{"formula": "RbAg3Te2", "sg": "P-3m1, trigonal", "xc": "r2SCAN+D4", "hole effective mass (harmonic mean over directions) [m₀]": 0.503}
{"formula": "Ba4PI2Br3", "sg": "Cm", "xc": "DFT (LDA)", "remark": "doubtful", "hole effective mass (harmonic mean over directions) [m₀]": 2.744}